c-In2O3, P dopant on an O site, net charge +1 e
functional: r²SCAN
remark: such values missed their lab check, which had only other elements
In 3d XPS binding energy shift from the pristine host (initial-state approximation, one atom 3.5 Å away from the defect center): 0.23 eV
In 3d XPS binding energy shift from the pristine host (initial-state approximation, one atom 4.2 Å away from the defect center): 0.70 eV

InGaZnO4 [P2/m, No. 10], O self-interstitial neighboring a W dopant on an In site, defect of net charge +3 at the In position 2.17–2.23 Å from 6 O and the O position 1.94 Å from 1 Ga and 2.21–2.23 Å from 3 In, row-wise Ga/Zn order
functional: r²SCAN
remark: such values missed their lab check, which had only other elements
In 3d XPS binding energy shift from the pristine host (initial-state approximation, one atom 3.1 Å away from the defect center): 0.89 eV
In 3d XPS binding energy shift from the pristine host (initial-state approximation, one atom 3.2 Å away from the defect center): 0.94 eV
initial-state Zn 2p core-level binding-energy shift relative to the perfect crystal (single atom 3.3 Å from the defect center, lower value of the 2 inequivalent sites at that distance): 0.85 eV
Zn 2p BE(defective) − BE(pristine), initial state only, single atom, higher-valued of 2 kinds of site at 3.3 Å from the defect centre: 1.00 eV
Ga 2p XPS binding energy shift from the pristine host (initial-state approximation, one atom 3.3 Å away from the defect center): 1.01 eV
In 3d XPS binding energy shift from the pristine host (initial-state approximation, one atom 3.4 Å away from the defect center): 1.17 eV